| compound | space group | method | density [g/cm³] | energy relative to the most stable decomposition products [meV atom⁻¹] | cohesive energy per atom [eV/atom] | DOS at EF [per eV per atom] |
|---|---|---|---|---|---|---|
| BaZn11 | I41/amd | r2SCAN | 7.19 | 29 | 1.71 | 0.18 |